At the r2SCAN+rVV10 level, spinel tin(IV) nitride (Fd3̄m, cubic) shows a formation energy of -0.02 eV per atom.
According to SCAN, Nd₁₀OSe₁₄ (I4₁/acd, tetragonal) has a formation energy of -2.25 eV per atom.
According to PBE0, tetragonal gadolinium dicarbide has a formation energy of -0.17 eV per atom. In the lab, it shows a formation enthalpy of -25 kcal/mol (298 K).
At the r2SCAN0 level, Mn2Al3Si3O11(OH)3 (P21/m) shows a formation energy of -2.71 eV per atom.